{"formula": "orthorhombic Zn5Cu3", "sg": "Cmmm", "xc": "MACE-MPA-0 (machine-learned potential)", "frequency of the lowest Γ-point optical mode (negative values denote imaginary frequencies) [cm⁻¹]": 78.81}
{"formula": "orthorhombic Ru3V3NbTa2Ti3", "sg": "Cmm2", "xc": "r2SCAN", "frequency of the lowest Γ-point optical mode (negative values denote imaginary frequencies) [cm⁻¹]": 118.8}
{"formula": "MgMnCo2", "sg": "P4/mmm", "case": "-0.75% biaxial strain in the (001) plane", "xc": "HSE06", "remark": "doubtful: it relaxed to a cell whose proportions differ from the given one's by over 8%", "frequency of the lowest Γ-point optical mode (negative values denote imaginary frequencies) [cm⁻¹]": 107.8}
{"formula": "BaSrY2Se6", "sg": "Cm", "xc": "r2SCAN", "frequency of the lowest Γ-point optical mode (negative values denote imaginary frequencies) [cm⁻¹]": 51.36, "mean clamped-ion dielectric constant": 5.760, "mean long-wavelength refractive index": 2.400}
{"formula": "hexagonal cadmium(II) telluride", "case": "uniaxially strained by +0.5% along [0001]", "xc": "optB88-vdW", "frequency of the lowest Γ-point optical mode (negative values denote imaginary frequencies) [cm⁻¹]": 27.67}
{"formula": "monoclinic VAs4", "sg": "C2/c", "xc": "PBEsol", "frequency of the lowest Γ-point optical mode (negative values denote imaginary frequencies) [cm⁻¹]": 86.66}
{"formula": "triclinic Zn4Mg2Se4STe", "sg": "P1", "xc": "PBEsol", "frequency of the lowest Γ-point optical mode (negative values denote imaginary frequencies) [cm⁻¹]": 51.99, "mean clamped-ion dielectric constant": 6.450, "mean long-wavelength refractive index": 2.540}
{"formula": "tetragonal Al4InP3As2", "sg": "I-4m2", "xc": "HSE06", "frequency of the lowest Γ-point optical mode (negative values denote imaginary frequencies) [cm⁻¹]": 60.00}
{"formula": "rhombohedral Al3YSc4N8", "sg": "R3m", "xc": "r2SCAN", "frequency of the lowest Γ-point optical mode (negative values denote imaginary frequencies) [cm⁻¹]": 76.14, "κl,avg (300 K) [W/m·K]": 7.721, "κph(300 K) perpendicular to the c axis [W/m·K]": 7.822, "c-axis phonon thermal conductivity κph at room temperature [W/m·K]": 7.520, "orientation-averaged phonon thermal conductivity at room temperature for isotopically pure material [W/m·K]": 7.723}
{"formula": "CsRbLi4BiSb", "sg": "Pmm2", "case": "at 8 GPa", "xc": "PBEsol+D3", "frequency of the lowest Γ-point optical mode (negative values denote imaginary frequencies) [cm⁻¹]": 55.89}
{"formula": "orthorhombic VTaHf2C4", "sg": "Cmmm", "xc": "PBEsol", "frequency of the lowest Γ-point optical mode (negative values denote imaginary frequencies) [cm⁻¹]": 109.3}
{"formula": "trigonal Sr3OS2", "sg": "P-3m1", "xc": "SevenNet-0 (machine-learned potential)", "frequency of the lowest Γ-point optical mode (negative values denote imaginary frequencies) [cm⁻¹]": 74.33}